Calculated properties

When V_O with added H near the a-La2O3/a-SiO2 interface (6.1 Å into the amorphous La2O3 from interface 1) is calculated with r²SCAN (remark: one site in one model; includes a wider rearrangement of the stack; not checked against measurements), the binding energy (positive if bound) relative to a free H atom (charge +1 before and after) is 3.44 eV and the binding energy (positive if bound) relative to a free H atom (Fermi level at the CBM of amorphous La2O3) is 2.39 eV.

When H-containing P_Si complex near the interface of HfO2/SiO2 on Si0.75Ge0.25(001) coherently strained to Si (2.1 Å into the Si0.75Ge0.25 from interface 1, the upper (001) face of Si0.75Ge0.25 against SiO2) is calculated with HSE (remark: one site in one model; includes a wider rearrangement of the stack; its depth differs with its charge; not checked against measurements), the binding energy (positive if bound) relative to a free H atom (charge +1 before and after) is 1.68 eV.

When a Si vacancy with added H near the interface of nitrided SiO2 on 4H-SiC(11-20) (2.2 Å into the 4H-SiC from interface 1) is calculated with HISS (remark: one site in one model; a broken-symmetry spin state; not checked against measurements), the binding energy (positive if bound) relative to a free H atom (charge -1 before and after) is 4.44 eV.

We ran HISS on a complex of hydrogen with silicon-site selenium close to where SiO2 meets (001)-oriented Si (3.7 Å into the Si from interface 1) (remark: one site in one model; not checked against measurements) and found that its binding energy (positive if bound) relative to a free H atom (charge +1 before and after) is 2.73 eV, its binding energy (positive if bound) relative to a free H atom (charge 0 before and after) is 2.56 eV, its binding energy (positive if bound) relative to a free H atom (Fermi level at the VBM of Si) is 2.22 eV, its binding energy (positive if bound) relative to a free H atom (Fermi level at mid-gap of Si) is 2.73 eV and its binding energy (positive if bound) relative to a free H atom (Fermi level at the CBM of Si) is 2.62 eV.

When an O vacancy with added H near the interface of amorphous HfO2 on amorphous InGaZnO4 (5.7 Å into the amorphous HfO2 from interface 1) is calculated with HISS (remark: one site in one model; a lower structure may be missing; not checked against measurements), the binding energy (positive if bound) relative to a free H atom (charge +2 before and after) is -0.29 eV.

When an N dangling bond back-bonded to two Si with H added, near the interface of Si3N4 with the polar faces of GaN (5.4 Å into the amorphous Si3N4 from interface 1, the Ga face, (0001), of GaN against Si3N4) is calculated with HISS (remark: one site in one model; a lower structure may be missing; not checked against measurements), the binding energy (positive if bound) relative to a free H atom (Fermi level at mid-gap of GaN) is 4.90 eV and the binding energy (positive if bound) relative to a free H atom (Fermi level at the CBM of GaN) is 3.05 eV.

When Sn_Ga with added H near the a-Al2O3/a-InGaZnO4 interface (2.5 Å into the amorphous InGaZnO4 from interface 2) is calculated with HSE (remark: one site in one model; not checked against measurements), the binding energy (positive if bound) relative to a free H atom (Fermi level at the VBM of amorphous InGaZnO4) is 5.17 eV, the binding energy (positive if bound) relative to a free H atom (Fermi level at mid-gap of amorphous InGaZnO4) is 3.86 eV and the binding energy (positive if bound) relative to a free H atom (Fermi level at the CBM of amorphous InGaZnO4) is 2.55 eV.

We ran r2SCAN+rVV10 on V_O+H near the a-Al2O3/SnO(001) interface (2.7 Å into the SnO from interface 1) (remark: one site in one model; includes a wider rearrangement of the stack; the passivant doesn't stay bonded at the defect; an unsure charge correction; its depth differs with its charge; not checked against measurements) and found that its binding energy (positive if bound) relative to a free H atom (Fermi level at the VBM of SnO) is 2.87 eV, its binding energy (positive if bound) relative to a free H atom (Fermi level at mid-gap of SnO) is 2.87 eV and its binding energy (positive if bound) relative to a free H atom (Fermi level at the CBM of SnO) is 2.87 eV.

When N on O's site with added H near the interface of amorphous Al2O3 on amorphous In3GaZn2O8 (6.9 Å into the amorphous In3GaZn2O8 from interface 1) is calculated with r²SCAN (remark: one site in one model; includes a wider rearrangement of the stack; its depth differs with its charge; not checked against measurements), the binding energy (positive if bound) relative to a free H atom (charge +4 before and after) is 3.53 eV and the binding energy (positive if bound) relative to a free H atom (charge +2 before and after) is 3.58 eV.

We ran r²SCAN on V_O with added H near the a-HfO2/a-Al2O3 interface (0.9 Å into the amorphous Al2O3 from interface 1) (remark: one site in one model; a lower structure may be missing; the passivant doesn't stay bonded at the defect; a nearby site is lower; a lower state of another sort isn't counted; includes a wider rearrangement of the stack; its depth differs with its charge; not checked against measurements) and found that its binding energy (positive if bound) relative to a free H atom (Fermi level at the VBM of amorphous HfO2) is 4.13 eV.

When an O vacancy with added H near the interface of monoclinic HfO2(001) on amorphous SiO2 (0.5 Å into the monoclinic HfO2 from interface 2) is calculated with r²SCAN (remark: one site in one model; not checked against measurements), the binding energy (positive if bound) relative to a free H atom (charge 0 before and after) is 2.40 eV, the binding energy (positive if bound) relative to a free H atom (charge -1 before and after) is 3.51 eV and the binding energy (positive if bound) relative to a free H atom (Fermi level at the CBM of monoclinic HfO2) is 3.51 eV.

We ran HISS on an O vacancy with added H near the interface of amorphous Al2O3 on β-Ga2O3(-201) (3.1 Å into the amorphous Al2O3 from interface 1) (remark: one site in one model; a lower structure may be missing; not checked against measurements) and found that its binding energy (positive if bound) relative to a free H atom (Fermi level at the CBM of β-Ga2O3) is 3.32 eV.

When N on O's site with added H near the interface of amorphous SiO2 on amorphous InGaZnO4 (model 2) (1.5 Å into the amorphous InGaZnO4 from interface 1) is calculated with r²SCAN (remark: one site in one model; includes a wider rearrangement of the stack; a lower state of another sort isn't counted; an unsure charge correction; the passivant doesn't stay bonded at the defect; not checked against measurements), the binding energy (positive if bound) relative to a free H atom (charge +5 before and after) is 3.47 eV.